Calculated properties

Sn2SSeTe2 (C2/m, monoclinic), neutral antisite S on the Sn sublattice (next to 2 Se and 4 Te), 36-atom supercell, referenced to the pure elements / GGA-PBEsol / defect formation energy: 1.33 eV
Na4CoO4 (P-1, triclinic), neutral O monovacancy (site 3 of 4), 36-atom supercell, referenced to the pure elements / N12 (remark: not the ground state; doubtful: it includes the strain energy of another functional's geometry) / defect formation energy: 2.70 eV
YbCoIn5 (P4/mmm, tetragonal), neutral In monovacancy (12-fold site), 28-atom supercell, referenced to the pure elements / PET-OMat-S (machine-learned potential) / defect formation energy: 0.84 eV
MgAu8Ga2 (P-1), neutral Ga-on-Au antisite (site 4 of 4), 33-atom cell, from the pure elements / DFT-LDA (remark: doubtful: it includes the strain energy of another functional's geometry) / defect formation energy: 0.10 eV
Sn2Ge5Se2Te5 (Cm, monoclinic), neutral Te monovacancy (site 1 of 5), 42-atom supercell, referenced to the pure elements / GGA-PBEsol / defect formation energy: 2.23 eV
Ti8CO4 (P-4m2, tetragonal), neutral Ti monovacancy (next to 3 O), 26-atom supercell, referenced to the pure elements / DFT-LDA (remark: doubtful: it includes the strain energy of another functional's geometry) / defect formation energy: 2.23 eV
LaPdCd (P31m, trigonal), neutral Pd interstitial, 27-atom supercell, referenced to the pure elements / GGA-PBEsol / defect formation energy: 0.78 eV
MgCu6O8 (Fm-3m, cubic), neutral Cu monovacancy, 30-atom supercell, referenced to the pure elements / HSE (remark: doubtful: it includes the strain energy of another functional's geometry) / defect formation energy: 2.34 eV
RhIn2S4 (Imma, orthorhombic), neutral In interstitial, 28-atom supercell, referenced to the pure elements / r²SCAN / defect formation energy: 0.79 eV
Cd2Zn4S3Se3 (Pmm2, orthorhombic), neutral Se monovacancy (site 2 of 3), 24-atom supercell, referenced to the pure elements / optB86b-vdW (remark: doubtful: it includes the strain energy of another functional's geometry) / defect formation energy: 3.15 eV
In2B2As3Sb (Cm, monoclinic), neutral In monovacancy (next to 2 As and 2 Sb), 48-atom supercell, referenced to the pure elements / r2SCAN+SOC (remark: doubtful: it includes the strain energy of another functional's geometry) / defect formation energy: -0.58 eV
Pb4Sn4Se3Te5 (Cm), neutral Se-on-Te antisite (site 1 of 4), 32-atom cell, from the pure elements / DFT-LDA / defect formation energy: -0.23 eV
WMo4N5 (P-6m2, hexagonal), neutral Mo monovacancy (site 1 of 2), 40-atom supercell, referenced to the pure elements / r²SCAN (remark: doubtful: the cells may differ in a second way, such as a distortion that only some of them made, so their differences needn't come from the stated change) / defect formation energy: -0.59 eV
Ca3Mg4La (P4/mmm, tetragonal), neutral antisite La on the Ca sublattice (site 1 of 2), 32-atom supercell, referenced to the pure elements / rev-vdW-DF2 (remark: doubtful: it includes the strain energy of another functional's geometry) / defect formation energy: -0.02 eV
UNiGa5 (P4/mmm, tetragonal), neutral antisite Ni on the Ga sublattice (12-fold site), 28-atom supercell, referenced to the pure elements / GGA-PBEsol (remark: not the ground state) / defect formation energy: 0.48 eV
Hf6Zr2C3N5 (Cm, monoclinic), neutral C monovacancy (site 3 of 3), 48-atom supercell, referenced to the pure elements / HSE (remark: doubtful: it includes the strain energy of another functional's geometry) / defect formation energy: 1.78 eV
FeNi5B6 (Amm2, orthorhombic), neutral antisite Fe on the Ni sublattice (site 2 of 3), 36-atom supercell, referenced to the pure elements / SevenNet-l3i5 (machine-learned potential) / defect formation energy: -0.08 eV
Y4Si3 (I-43d), neutral Y vacancy, 28-atom cell, Si-rich / BEEF-vdW (remark: doubtful: it includes the strain energy of another functional's geometry) / defect formation energy: 2.45 eV
In3Au3PdSn2 (P3m1, trigonal), neutral In monovacancy (4-fold site), 36-atom supercell, referenced to the pure elements / MACE-MPA-0 (machine-learned potential) (remark: doubtful: the cell, or its vacuum, may be too small for this result) / defect formation energy: 0.62 eV
ScAsTe (P4/nmm), neutral As-on-Sc antisite, 24-atom cell, from the pure elements / optB88-vdW (remark: doubtful: it includes the strain energy of another functional's geometry) / defect formation energy: 4.46 eV
CdSnAs2 (P-4m2, tetragonal), neutral antisite As on the Sn sublattice, 32-atom supercell, referenced to the pure elements / r²SCAN (remark: doubtful) / defect formation energy: 1.12 eV
TiMo7 (P4/mmm, tetragonal), neutral antisite Ti on the Mo sublattice (site 4 of 4), 32-atom simulation cell, Mo-rich chemical potentials / HSE (remark: doubtful: it includes the strain energy of another functional's geometry) / defect formation energy: 0.42 eV
LiCaGaF6 (P312, trigonal), neutral O interstitial defect, 27-atom supercell, referenced to the pure elements / r²SCAN / defect formation energy: 2.75 eV
Zr6Sn2O (P4/mnc, tetragonal), neutral Sn monovacancy, 36-atom supercell, referenced to the pure elements / GGA-PBEsol / defect formation energy: 4.04 eV
Sc6Se5S (C2/m, monoclinic), neutral S interstitial, 36-atom supercell, referenced to the pure elements / r²SCAN / defect formation energy: 1.90 eV
Mo2S3Te (P2/m, monoclinic), neutral H interstitial defect, 24-atom supercell, referenced to the pure elements / r2SCAN+D3(BJ)+SOC / defect formation energy: 1.33 eV
MoGeO4 (I41md), neutral Ge-on-Mo antisite, 24-atom cell, from the pure elements / DFT-LDA (remark: doubtful: it includes the strain energy of another functional's geometry) / defect formation energy: 0.57 eV
V5Ga2C3 (R-3m, rhombohedral), neutral vanadium monovacancy (site 3 of 3), 40-atom supercell, referenced to the pure elements / r2SCAN+SOC (remark: doubtful: it includes the strain energy of another functional's geometry) / defect formation energy: 3.04 eV
Hf4S3Se4Te (Pm, monoclinic), neutral S monovacancy (site 2 of 3), 24-atom supercell, referenced to the pure elements / r2SCAN+D3(BJ) / defect formation energy: 4.71 eV
Pd8As2P (P-1), neutral Pd vacancy (11-fold site), 33-atom cell, from the pure elements / BEEF-vdW (remark: doubtful: it includes the strain energy of another functional's geometry) / defect formation energy: 0.27 eV
GaAl5P3As3 (Pm, monoclinic), neutral P interstitial, 24-atom supercell, referenced to the pure elements / TM (remark: doubtful: it includes the strain energy of another functional's geometry) / defect formation energy: 3.13 eV
Ni5Ge2 (Cccm), neutral Ge vacancy, 28-atom cell, Ni-rich / mBEEF (remark: doubtful: it includes the strain energy of another functional's geometry) / defect formation energy: 1.86 eV